{"compound": "RbVTe3", "space_group": "C2221", "method": "vdW-DF-cx", "calculated VBM–CBM gap [eV]": 0.00}
{"compound": "hexagonal PdLaSi", "space_group": "P63/mmc", "method": "HISS", "calculated VBM–CBM gap [eV]": 0.00}
{"compound": "orthorhombic PdSrH4", "space_group": "Immm", "system": "+3% shear strain between [001] and [100]", "method": "HSE06", "calculated VBM–CBM gap [eV]": 2.35}
{"compound": "HfMoSe4", "space_group": "C2/m", "method": "HSE06", "calculated VBM–CBM gap [eV]": 0.00}
{"compound": "trigonal HgCd3S2Te2", "space_group": "P3m1", "system": "at 6 GPa", "method": "HSE06", "calculated VBM–CBM gap [eV]": 0.60}
{"compound": "rhombohedral GaInZn3S6", "space_group": "R3m", "method": "LDA", "remark": "doubtful: the cells may differ in a second way, such as a distortion that only some of them made, so their differences needn't come from the stated change", "calculated VBM–CBM gap [eV]": 0.38, "expt.": "GaInZn3S6 (phase not stated): band gap = 3.26 eV"}
{"compound": "tetragonal PbCs2ClBr5", "space_group": "I4mm", "method": "HSE06", "calculated VBM–CBM gap [eV]": 1.62}
{"compound": "triclinic AlInCu2SeS3", "space_group": "P1", "method": "HISS", "calculated VBM–CBM gap [eV]": 2.57}
{"compound": "TiPd", "space_group": "Pmma", "system": "on the lattice of TiAg", "method": "HSE06", "calculated VBM–CBM gap [eV]": 0.00}
{"compound": "CsZnTlF4", "space_group": "I4mm", "method": "WC", "calculated VBM–CBM gap [eV]": 4.00}
{"compound": "rhombohedral ZnCd4S4Se", "space_group": "R3m", "method": "optB86b-vdW", "calculated VBM–CBM gap [eV]": 0.99}
{"compound": "rhombohedral AlInO3", "space_group": "R3m", "method": "DD-PBE0", "calculated VBM–CBM gap [eV]": 4.61}